First-principles data

formula; space group; system; theory; result; experiment
tetragonal Ac3O4I; P4/mmm; neutral Xe at an interstitial site (Xe_i), 32-atom simulation cell; r²SCAN; largest displacement of a host atom 2.410 Å; -
In3Se4; R-3m; Ti substituting for In (3-fold site), 1 in 12; DFT-LDA; DOS near EF (about ±0.4 eV) 0.280 states/eV per atom; -
hexagonal ordered Cs0.5Rb0.5YSe2; P-6m2; -; GGA-PBEsol; Debye temperature from elastic constants 231.6 K; -
rhombohedral NiGaF6 (nickel gallium fluoride); R-3; (10-10)-oriented surface, film thickness 4.2 Å; GGA-PBEsol; magnetic moment per atom 0.29 μB/atom; -
monoclinic Mn-Fe-Pt-Ni compound Mn3Fe3Pt2Ni4; P2/m; neutral Ni antisite on the Mn site (NiMn) (next to 4 Mn, 4 Ni and 4 Pt), 36-atom simulation cell; GGA-PBEsol; "DOS near EF (about ±0.4 eV) 0.925 states/eV per atom; spin polarization ratio near the Fermi energy -16.86 %; net magnetic moment of the simulation cell (spin only) 45.16 μB; max. atomic spin moment ms 3.223 μB"; -
monoclinic Ca3Zn2Si4 (calcium zinc silicide); C2/m; -; GGA-PBEsol; mean atomic volume 20.3 Å³ per atom; -
wulfenite (lead molybdate); I41/a; -; r²SCAN; ΔHf -2.02 eV/atom; formation enthalpy -1051.9 kJ/mol (wulfenite, 298.15 K)
orthorhombic Mn-Fe-Pt-Ni compound Mn2FePtNi4; Cmmm; -; HSE; magnetic moment per atom 1.80 μB/atom; -
tetragonal TiCuGeSi; P4/nmm; -; HSE; calculated band-gap energy 0.00 eV; -
monoclinic Ca2MnAlO5 (calcium manganese aluminum oxide); Cm; Sn dopant on an Al site (SnAl), substitution level 1/4; r²SCAN; "DOS near EF (about ±0.4 eV) 0.037 states/eV per atom; spin polarization ratio near the Fermi energy 93.72 %; net magnetic moment of the simulation cell (spin only) 17 μB; max. atomic spin moment ms 3.627 μB"; -
tetragonal Ba2TeH2(1 0 0) surface; I4/mmm; film thickness 13.0 Å; HISS+SOC; calculated direct gap Eg,dir 1.017 eV; -
Mg2Sc3Cu; P4/mmm; (110) surface, 9.2 Å film; GGA-PBEsol; surface energy γ 1.21 J/m2; -